DFT results

Calculations on IrRu2NiAl4 (Pmm2, #25) with GGA-PBEsol yield a volume of 12.9 Å³ per atom.

Calculations on SiO2 (P6_322, #182) (+0.75% isotropic strain within the (11-20) plane) with r²SCAN yield a computed band gap of 6.15 eV. Experimentally, unstrained SiO2 (phase not stated) has a band gap of 9.0 eV (indirect).

With r²SCAN, we obtain for ZrTiN2 (Cm, #8) a density of 6.345 g/cm³, a mean distance to the nearest neighbour of 2.147 Å, a lattice constant a of 13.68 Å, a lattice constant b of 3.141 Å, a lattice constant c of 6.274 Å and a β of the conventional cell of 103.3 °.

Calculations on BaCdF2Cl2 (R-3m, #166) with PET-MAD-S 1.6 (machine-learned potential) yield a formation energy of -2.37 eV per atom.

With revPBE, we obtain for CuS (P42/mmc) (+2% biaxial strain in the (001) plane) a density of states within about 0.2 eV of the Fermi level of 0.426 states/eV per atom, a mean Fermi velocity of 5.814 10⁵ m/s, an energy relative to the unstrained cell of 3.977 meV/atom and a mean in-plane stress, positive in tension of 1.655 GPa.

With GGA-PBE, we obtain for CsKO (F-43m, #216) a lowest optical phonon at the zone centre (negative if imaginary) of 112.9 cm⁻¹.

Calculations on Ta3CN2 (Amm2, #38) (+1.5% isotropic strain within the (010) plane) with PET-OMAD-S (machine-learned potential) yield an energy relative to the unstrained cell of 8.703 meV/atom and a mean in-plane stress, positive in tension of 8.047 GPa.

With GGA-PBEsol, we obtain for Pd a bulk modulus of 204 GPa. In the lab, it shows a bulk modulus of 193 GPa (fcc, 298 K, from elastic constants).